Computed values

When Ni in an interstitial position in wurtzite AlN (P63mc) (charge +1, 1 unpaired electron) is calculated with DFT-PBEsol, the distance from Ni to N (the 2 nearest N) is 1.93 Å, the distance from Ni to N (the 3rd nearest N) is 1.96 Å, the distance from Ni to Al (the nearest Al) is 2.24 Å, the distance from Ni to Al (the 2nd to 3rd nearest Al) is 2.32 Å, the distance from Ni to Al (the 4th to 5th nearest Al) is 2.32 Å and the distance from Ni to Al (the 6th nearest Al) is 2.37 Å.